Crystal	System	Theory	Final-state length of the newly formed Si–Cl bond [Å]	Final-state length of the newly formed Si–H bond [Å]
H-terminated Si(100)-(2×1) (one H per dimer atom)	etch step (*O)(*Si)(*SiH)SiH + HCl(g) → (*O)(*SiH)SiHCl + *SiH (HCl breaking the Si-Si back bond; O inserted in one of its back bonds), A_cell = 1.18 nm²	r²SCAN+rVV10	2.06	1.47